Simulation summary

DFT-LDA gives monoclinic FeIn2Cu3S6 (space group C2, no. 5) (remark: not the ground state; doubtful: it includes the strain energy of another functional's geometry) an E_mix (ref. CuInS2 and CuFeS2, both P-4m2) of 34.24 meV/atom.